{"compound": "diamond cubic silicon", "system": "gold–iron complex (Au_Si–Fe_i), charge -1, spin 2, about Cs symmetry, nucleus: Fe with 9 Si at 2.41 to 2.88 Å and 1 Au at 2.53 Å, part of the defect and with the most spin", "method": "PBEsol on HSE06 geometries", "remark": "transition-metal guests' couplings missed their lab check; the ground state is unsure; another electronic state than HSE06's; not a gapped ground state in this method; the orbital term is left out, and may be large", "⁵⁷Fe Fermi contact coupling [MHz]": 1.03, "anisotropic ⁵⁷Fe hyperfine coupling constant b (A∥ = a + 2b) [MHz]": -0.09}
{"compound": "α-gallium nitride", "system": "cadmium–iron complex (CdGa–FeGa), charge -1, spin 5/2, about Cs symmetry, nucleus: Fe with 4 N at 1.90 to 1.99 Å, part of the defect and with the most spin", "method": "DD-PBE0 on HSE06 geometries", "remark": "transition-metal guests' couplings missed their lab check; the orbital term is left out, and may be large", "⁵⁷Fe Fermi contact coupling [MHz]": -14.4, "anisotropic ⁵⁷Fe hyperfine coupling constant b (A∥ = a + 2b) [MHz]": -0.22}